Simulation summary

tetragonal NbRu$_{2}$Ir (P4/mmm, no. 123), neutral ruthenium-on-iridium antisite defect (Ru$_{\mathrm{Ir}}$), 32-site supercell | DFT (PBEsol) | DOS near E$_{F}$ (about ±0.4 eV): 0.909 states/eV per atom
monoclinic TiTaVSi$_{6}$ (P2, no. 3) | RPBE | DOS near E$_{F}$ (about ±0.4 eV): 0.318 states/eV per atom
trigonal Pd$_{2}$As (P31m, no. 157) | DFT (r2SCAN) | DOS near E$_{F}$ (about ±0.4 eV): 0.502 states/eV per atom
hexagonal La$_{2}$Pd$_{4}$Ga$_{3}$Al$_{3}$ (P6/mmm, no. 191) | PW91 | DOS near E$_{F}$ (about ±0.4 eV): 0.435 states/eV per atom
monoclinic HfTa$_{4}$C$_{5}$ (C2/m, no. 12) | DFT (PBE) | DOS near E$_{F}$ (about ±0.4 eV): 0.282 states/eV per atom
Ti (Fm-3m) | revTPSS | DOS near E$_{F}$ (about ±0.4 eV): 1.671 states/eV per atom
stage-1 LiC$_{6}$ | DFT (LDA) | DOS near E$_{F}$ (about ±0.4 eV): 0.157 states/eV per atom
hexagonal SrAlSi (P-6m2, no. 187) | DFT (PBE) | DOS near E$_{F}$ (about ±0.4 eV): 0.388 states/eV per atom
tetragonal ZrCuSiAs (P4/nmm, no. 129), neutral arsenic-on-copper antisite defect (As$_{\mathrm{Cu}}$), 32-site supercell | DFT (PBEsol) | DOS near E$_{F}$ (about ±0.4 eV): 0.287 states/eV per atom
trigonal Si$_{6}$CGe$_{5}$ (P3m1, no. 156) | DFT (PBEsol) | DOS near E$_{F}$ (about ±0.4 eV): 0.086 states/eV per atom
fluorite-type ScH$_{2}$ | DFT (LDA) | DOS near E$_{F}$ (about ±0.4 eV): 0.234 states/eV per atom
W4S3Te5 (Pm), Ta substituting for W (site 3 of 4), 25% Ta | r2SCAN+rVV10 | DOS near E$_{F}$ (about ±0.4 eV): 0.316 states/eV per atom
HfZrN2 (P-6m2) | rSCAN | DOS near E$_{F}$ (about ±0.4 eV): 0.248 states/eV per atom
rock salt TaC, carbon-site boron (B$_{\mathrm{C}}$), substituted fraction x = 1/16 | DFT (PBEsol) | DOS near E$_{F}$ (about ±0.4 eV): 0.317 states/eV per atom
tetragonal W$_{2}$AuAl$_{5}$ (P4/mmm, no. 123), gold-site zinc (Zn$_{\mathrm{Au}}$), substituted fraction x = 1/4 | DFT (PBEsol) | DOS near E$_{F}$ (about ±0.4 eV): 0.270 states/eV per atom
monoclinic Hf$_{3}$C$_{2}$N (C2/m, no. 12) | DFT (PBE) | DOS near E$_{F}$ (about ±0.4 eV): 0.187 states/eV per atom
orthorhombic WZrMo$_{2}$Se$_{8}$ (Pmm2, no. 25) | DFT (r2SCAN) | DOS near E$_{F}$ (about ±0.4 eV): 0.293 states/eV per atom
rhombohedral RuPdSi$_{4}$ (R-3m, no. 166), neutral palladium-on-ruthenium antisite defect (Pd$_{\mathrm{Ru}}$), 24-site supercell | DFT (r2SCAN) | DOS near E$_{F}$ (about ±0.4 eV): 0.243 states/eV per atom
Be2Si2As3P (Pm), Sb substituting for Si (next to 2 As and 2 P), 1 in 8 | RPBE | DOS near E$_{F}$ (about ±0.4 eV): 0.103 states/eV per atom
tetragonal IrPt$_{4}$ (I4/m, no. 87) | revPBE | DOS near E$_{F}$ (about ±0.4 eV): 1.459 states/eV per atom
monoclinic ordered Sn$_{0.25}$Ge$_{0.375}$Si$_{0.375}$ (Pm, no. 6), neutral silicon self-interstitial (Si$_{\mathrm{i}}$), 32-site supercell | DFT (LDA) | DOS near E$_{F}$ (about ±0.4 eV): 0.135 states/eV per atom
monoclinic NbMo$_{3}$As$_{4}$ (Pm, no. 6), arsenic-site germanium (Ge$_{\mathrm{As}}$) (site 1 of 4), biaxially strained by -1% in the ordered crystal's own (001) plane, 1 out of 16 | DFT (PBE) | DOS near E$_{F}$ (about ±0.4 eV): 0.563 states/eV per atom
Au2PbP2 (Cmcm) | DFT (PBEsol) | DOS near E$_{F}$ (about ±0.4 eV): 0.305 states/eV per atom
cubic MgCu$_{4}$Sn (F-43m, no. 216), copper-site zinc (Zn$_{\mathrm{Cu}}$), substituted fraction x = 1/16 | DFT (PBEsol) | DOS near E$_{F}$ (about ±0.4 eV): 0.129 states/eV per atom